When WSe2 (hexagonal, P63/mmc) is measured, the density is 9.2 g/cm³ (298 K). r2SCAN predicts that tungsten diselenide (space group P4₂/mnm) has a ρ of 8.844 g/cm³, a mean nearest-neighbour (NN) spacing of 2.497 Å, a lattice constant a of 6.151 Å, a c lattice constant of 3.392 Å and an average of the 4 shortest interatomic distances from the W site of 2.504 Å.